Simulation summary

Formula  System  Theory  Remark  Core-level Hf 4f7/2 binding-energy shift (relative to the substrate's own line) [eV]
bare monoclinic HfO2(001)  surface Hf atom (bonded to 4 O, and to N of the adsorbate; 1.0 Å below the adsorbate-free surface's top heavy atom) beside reacted SiH(NMe2)3 (split into C4H13N2Si (on Hf and O) and C2H6N (on Hf)), coverage 0.95 per nm²  HSE06 ΔSCF on r²SCAN+rVV10 geometries  its lab check passed, but had no case like this; the surface is metastable, as it has a lower form; other products may be lower; less sure for a transition metal in a compound  -0.22